Calculated properties

Al$_7$P$_4$As$_3$ (space group R3m, #160), ordered R3m structure with 14% unlike-atom pairs; GFN1-xTB (tight binding) (remark: doubtful: it includes the strain energy of another functional's geometry); relative energy vs. the R3m ordering with 43% heteroatomic pairs: 10.94 meV atom⁻¹
Ga3Al4P7 (space group R3m), R3m order with 14% unlike pairs; LDA (remark: doubtful: it includes the strain energy of another functional's geometry); relative energy vs. the R3m ordering with 43% heteroatomic pairs: -1.846 meV atom⁻¹
AlGa$_2$In$_2$As$_5$ (space group R3m, #160), ordered R3m structure with 29% unlike-atom pairs; MACE-MPA-0 (machine-learned potential); relative energy vs. the R3m ordering with 43% heteroatomic pairs: 1.505 meV atom⁻¹